formula, symmetry, system, method, remark, result
GeS (germanium monosulfide), -, "arsenic-on-sulfur substitution in a sheet, 1 of 16 replaced", HSE03, doubtful, M_tot per cell 1 Bohr magnetons
Li5Cl4Br, I4/mmm, "neutral Li vacancy (next to 6 Cl), 50-atom cell", PBE, doubtful, M_tot per cell 0.313 Bohr magnetons; largest local magnetic moment (spin contribution) 0.030 Bohr magnetons
K₂BrCl, "P4/mmm, tetragonal", "neutral interstitial lithium, periodic cell with 32 atoms", HSE06, doubtful, M_tot per cell 0.997 Bohr magnetons
NaNbO₃ (sodium niobate), "R3c, rhombohedral", "fluorine-on-oxygen substitution, 1 of 18 replaced", r²SCANh, doubtful, M_tot per cell 1 Bohr magnetons
CuPt-ordered InGaAs₂, "R3m, rhombohedral", "neutral arsenic-on-indium antisite defect, periodic cell with 28 atoms", PBE, doubtful, M_tot per cell 0.248 Bohr magnetons; largest local magnetic moment (spin contribution) 0.040 Bohr magnetons
spinel MgGa2O4, Fd-3m, "neutral Mg vacancy, 28-atom cell", PBE+D3(BJ), -, M_tot per cell 2 Bohr magnetons; largest local magnetic moment (spin contribution) 0.477 Bohr magnetons
GeSi4C5, I-4m2, "Ga substituting for Ge, 1 in 5", r²SCAN+D3(BJ), doubtful, M_tot per cell 0.459 Bohr magnetons; largest local magnetic moment (spin contribution) 0.019 Bohr magnetons
ScGaO₃, "Cm, monoclinic", "mercury-on-scandium substitution (6-fold site), 1 of 6 replaced", r²SCAN+D3(BJ)-ATM, -, M_tot per cell 1 Bohr magnetons; largest local magnetic moment (spin contribution) 0.192 Bohr magnetons
Sr₂HfSnO₆, "I4/m, tetragonal", "gallium-on-tin substitution, 1 of 4 replaced", PBE, "doubtful: the moment doesn't fit the electron count, so bands are partly filled on this k-mesh", M_tot per cell 0.539 Bohr magnetons; largest local magnetic moment (spin contribution) 0.047 Bohr magnetons
GaLuO3, Cm, "neutral Lu vacancy (6-fold site), 30-atom cell", WC, -, M_tot per cell 3 Bohr magnetons; largest local magnetic moment (spin contribution) 0.464 Bohr magnetons
ScGaAlInO₆, "R3, rhombohedral", "mercury-on-aluminum substitution, 1 of 4 replaced", r²SCAN+rVV10, -, M_tot per cell 1 Bohr magnetons; largest local magnetic moment (spin contribution) 0.184 Bohr magnetons
GaS, P63mc, "Bi substituting for S (site 1 of 4), 1 in 24", PBEsol+D3(BJ), "doubtful: the moment doesn't fit the electron count, so bands are partly filled on this k-mesh", M_tot per cell 0.750 Bohr magnetons; largest local magnetic moment (spin contribution) 0.153 Bohr magnetons
SiO2, P1, "B substituting for Si (site 4 of 4), 1 in 8", PBE, -, M_tot per cell 1 Bohr magnetons; largest local magnetic moment (spin contribution) 0.378 Bohr magnetons
CaCl2, Fm-3m, "neutral Cl vacancy, 24-atom cell", LAK, -, M_tot per cell 1 Bohr magnetons; largest local magnetic moment (spin contribution) 0.035 Bohr magnetons
GeSi₁₁, "Cm, monoclinic", "neutral silicon vacancy (site 11 of 11), periodic cell with 36 atoms", r²SCAN, doubtful, M_tot per cell 0.499 Bohr magnetons; largest local magnetic moment (spin contribution) 0.145 Bohr magnetons
TiSiC₂, "R3m, rhombohedral", "boron-on-carbon substitution (next to 1 Si and 3 Ti), 1 of 14 replaced", MS2, doubtful, M_tot per cell 1 Bohr magnetons
HfGeO₄ (hafnium germanate), "I4₁/a, tetragonal", "neutral germanium vacancy, periodic cell with 24 atoms", PBE, doubtful, M_tot per cell 4 Bohr magnetons
Mo₂Se₃Te, "P3m1, trigonal", "antimony-on-tellurium substitution, 1 of 4 replaced", r²SCAN, "doubtful: the moment doesn't fit the electron count, so bands are partly filled on this k-mesh", M_tot per cell 0.625 Bohr magnetons; largest local magnetic moment (spin contribution) 0.094 Bohr magnetons
ScAlN2, Pna21, "neutral Al vacancy, 32-atom cell", r²SCAN, -, M_tot per cell 3 Bohr magnetons; largest local magnetic moment (spin contribution) 0.512 Bohr magnetons
4H-zinc sulphide, -, "bismuth-on-zinc substitution (site 1 of 2), 1 of 16 replaced", PBEsol, "doubtful: the moment doesn't fit the electron count, so bands are partly filled on this k-mesh", M_tot per cell 0.890 Bohr magnetons; largest local magnetic moment (spin contribution) 0.242 Bohr magnetons
fluorite calcium fluoride, -, "sulfur-on-fluorine substitution, 1 of 16 replaced", LDA, -, M_tot per cell 1 Bohr magnetons; largest local magnetic moment (spin contribution) 0.462 Bohr magnetons
Al₂O₃ (aluminum oxide), "R3̄, rhombohedral", "nitrogen-on-oxygen substitution, 1 of 24 replaced", r²SCAN, -, M_tot per cell 1 Bohr magnetons
InGaSb₂, "P3m1, trigonal", "lead-on-gallium substitution (site 1 of 3), doped with 16.7% lead", PBEsol, doubtful, M_tot per cell 0.255 Bohr magnetons; largest local magnetic moment (spin contribution) 0.040 Bohr magnetons
Ga₃Al₄As₇, "Cm, monoclinic", "neutral arsenic vacancy (site 1 of 7), periodic cell with 42 atoms", LDA, "doubtful: the moment doesn't fit the electron count, so bands are partly filled on this k-mesh", M_tot per cell 0.530 Bohr magnetons; largest local magnetic moment (spin contribution) 0.036 Bohr magnetons